DFT results

When TiSnO4 (titanium tin oxide) [I4_1md, tetragonal] is calculated with r2SCAN, the bulk modulus K is 219 GPa.